{"compound": "WNb2TaSe8", "space_group": "Pmm2, no. 25", "system": "neutral Se vacancy defect (VSe) (next to 1 Nb and 2 Ta), periodic cell with 24 atoms", "method": "r²SCAN+rVV10", "DOS within ~0.4 eV of E_F [states/eV per atom]": 0.412}
{"compound": "In3BN4", "space_group": "P-43m, no. 215", "system": "Be atom occupying a B lattice site (BeB), sublattice concentration 1/8", "method": "r2SCAN", "lattice constant a [Å]": 4.654, "mean distance between the dopant and its 4 nearest neighbours [Å]": 1.819, "relative variation of the volume per atom [%]": 0.851}
{"compound": "MoW2NbTe8", "space_group": "Pmm2, no. 25", "method": "HSE06", "remark": "doubtful: the average over energy may be far from the value at the Fermi level itself, and can even change the other way", "DOS within ~0.4 eV of E_F [states/eV per atom]": 0.223}
{"compound": "Co2Al5", "space_group": "R-3m", "method": "PBEsol", "lattice constant a [Å]": 2.755, "lattice parameter c [Å]": 43.80, "ρ [g/cm3]": 4.373, "average nearest-neighbor distance [Å]": 2.527, "shortest interatomic distance d_min [Å]": 2.426, "experiment": "Co2Al5 (P63/mmc): density 4.329 g/cm³ (X-ray)"}